Within RPBE on r²SCAN geometries, vacancy-mediated migration of Ru in tungsten monocarbide (P-6m2) (on C's site, paired with a vacancy of C) (remark: not checked against measurements; an upper bound; activation energies built on it missed their lab check) is found to have a migration barrier (within the (001) plane) of 3.48 eV, a upper bound on the migration barrier (in all three dimensions) of 4.76 eV and a top of the highest hop in which the guest moves (above the lowest guest-vacancy pair) of 1.76 eV.
A surface Si atom (bonded to H and 3 Si; 1.5 Å below the adsorbate-free surface's top heavy atom) beside reacted SiHMe3 (split into C3H9FSi (with F from the slab, with no bond to the surface) and H (on Si)) on Si(100)-(2×1) with two F atoms per dimer, one at each end (coverage 0.85 per nm²) was studied in HSE06 ΔSCF on r²SCAN+rVV10 geometries (remark: its lab check passed, but had no case like this; other products may be lower), where its core-level Si 2p3/2 binding energy (from the vacuum level of the adsorbate-free surface, calibrated to one measured line) equals 105.87 eV and its core-level Si 2p3/2 binding-energy shift (relative to the substrate's own line) equals 0.15 eV.
Within rev-vdW-DF2, CH3C(C)O adsorbed on Ni(111) (remark: this method missed its lab check) is found to have a formation energy (against CH4(g), H2O(g) and H2(g)) of 3.21 eV.
wurtzite GaN with Mg on 12.5% of the cation sites and compensating vacancies on 4.17% of the N sites (stress-free, one quasi-random Ga42Mg6N46 cell, lowest unconstrained path found for polarization reversal in 48 formula units) was studied in r²SCAN+rVV10, where its volume per cation site (at the transition state) equals 23.76 Å³, its c/a ratio (at the transition state) equals 1.639 and its calculated band gap (at the transition state) equals 0.78 eV.
12.5% Si-substituted polar orthorhombic ZrO₂ (Pca21) with layer-by-layer dopant filling of adjacent cation planes normal to a (stress-free, Zr28Si4O64 cell, single domain, axis 1 the long one and 3 along the polarization as counted from fluorite) was studied in r2SCAN meta-GGA (remark: not checked against measurements; functionals disagree widely), where its piezoelectric constant e33 equals -1.28 C/m².
Within harmonic transition-state theory on RPBE//rev-vdW-DF2, the reaction CO* → C* + O* on Si-terminated CoSi2(111) precovered with 16.1 Si per nm² (1.12 nm² cell) is found to have a log10 of the reaction probability per collision from the gas (300 °C) of -21.5.
the gas-phase reaction BMe2Br → BMeBr + Me was studied in PBE0-D3(BJ) (remark: not checked against measurements), where its bond dissociation enthalpy at 298 K equals 427.3 kJ/mol and its reaction entropy at 298 K and 1 bar equals 165 J/(mol K).
The reaction N-H* + Ru(C6H6)(chd) → N-Ru(C6H6)(chd·H)* (Ru(C6H6)(chd) = (benzene)(1,3-cyclohexadiene)ruthenium) at a full inhibitor layer of acetylacetone (enol) (bound by Hacac + NH2* → C5H7O2* + NH3; 3.4 per nm²) on amorphous Si₃N₄ film surface with NH₂ and NH site densities of 4.3 and 4.3 nm⁻², respectively (1.16 nm² cell, gas at 10 Pa) was studied in transition-state theory on r²SCAN+rVV10 (remark: not checked against measurements; from a constrained structure, not a true saddle; its edge-sharing tetrahedra may be unusually reactive; one patch of a glass that a learned potential made; the slab has a lower form; with estimated vibrations), where its log10 of the prefactor of the reaction from the adsorbed state in s⁻¹ (250 °C) equals 13.3 and its log10 of the rate constant of the reaction from the adsorbed state in s⁻¹ (250 °C) equals -44.7.